A surface Ti atom (bonded to 5 N, and to Si of the adsorbate; 0.1 Å below the adsorbate-free surface's top heavy atom) beside reacted SiMeCl3 (split into CH3Cl2Si (on Ti) and Cl (on Ti)) on bare TiN (100) substrate (θ = 0.86 nm⁻²) was studied in RPBE ΔSCF on r²SCAN+rVV10 geometries (remark: its lab check passed, but had no case like this; other products may be lower), where its core-level Ti 2p3/2 binding-energy shift (relative to the substrate's own line) equals 0.00 eV.
A surface Ti atom (bonded to 6 O; 1.5 Å below the adsorbate-free surface's top heavy atom) beside intact adsorbed Hf(OMe)4 on hydroxylated anatase TiO2(001), with 4.7 terminal OH per nm² (coverage 0.78 per nm²) was studied in PBEsol ΔSCF on r²SCAN+rVV10 geometries (remark: its lab check passed, but had no case like this; the real surface's full reconstruction is left out; less sure for a transition metal in a compound), where its core-level Ti 2p3/2 binding-energy shift (relative to the substrate's own line) equals -0.03 eV.